crystal; symmetry; case; functional; remark; result; measured
monoclinic MnScO3; P21/c; -; Boltzmann equation in r²SCAN; without scattering by spins; "r2SCAN Boltzmann-transport lattice thermal conductivity anisotropy (highest/lowest direction) at 300 K 1.43; κ_lat along the lowest-conductivity axis (T = 300 K, BTE, r²SCAN) 2.52 W/m·K; average lattice thermal conductivity at 300 K from the Boltzmann transport equation with r2SCAN 3.16 W/m·K"; -
SnO; Pmn21; -; at 0 K, r²SCAN+rVV10; -; "maximum clamped Pockels coefficient r^S 2.53 pm/V; maximum n³r (clamped) 36.0 pm/V; constant-strain n³r normalised by the permittivity along the field for the most favourable direction 3.36 pm/V"; -
cubic CdSc2O4; Fd-3m; -; r²SCAN; -; atomic volume 13.0 Å³ per atom; -
N-niobium pentoxide; -; -; r²SCANh; without LO-TO splitting; top zone-centre optical mode 1037 1/cm; Nb2O5 (H, P2/m): highest zone-centre phonon 995 cm⁻¹ (298 K)
tetragonal Y4Ge2N; I4/mmm; -; r²SCAN; -; "width of the photon-energy interval showing hyperbolic behaviour 0.00 eV; CIELAB chroma 11; CIELAB lightness 72; a* -5; yellowness (b*) 10; smallest eigenvalue of the plasma frequency tensor 2.50 eV"; -
monoclinic Hf5ZrC4; C2/m; -; anisotropic Eliashberg theory in r²SCAN; -; r2SCAN superconducting critical temperature from the anisotropic Eliashberg equations 13.1 K; -
tetragonal V5Ge; P42/mmc; -; r²SCAN; -; "D_calc 6.81 g cm⁻³; energy relative to competing phases -10 meV atom⁻¹; energy of cohesion 4.81 eV per atom; N(E_F) 1.10 per eV per atom"; -
orthorhombic GaAsS3(150) slab; Cmc21; -; r²SCAN+rVV10; perhaps lowered by a distortion; surface energy 0.28 J/m^2; -
hexagonal BiSc4Te3; P-6m2; spin-orbit: if heavy; Ziman's formula (on r²SCAN's electron-phonon coupling, with PBEsol's spin-orbit correction); -; phonon-limited TCR at 300 K (r2SCAN, including any SOC correction) 0.363 % per K; -
cubic LiTi4O8; F-43m; -; r²SCAN; -; net magnetic moment μ 0.00 μB per atom; -
monoclinic Cu3AsSe3S; Cm; -; HSE06; -; E_form -0.25 eV per atom; -
rhombohedral NiSnO3 (nickel stannate); R-3; -; Boltzmann equation in r²SCAN; without scattering by spins; "r2SCAN Boltzmann-transport lattice thermal conductivity anisotropy (highest/lowest direction) at 300 K 1.09; κ_lat along the lowest-conductivity axis (T = 300 K, BTE, r²SCAN) 13.16 W/m·K; average lattice thermal conductivity at 300 K (r2SCAN) 13.56 W/m·K"; -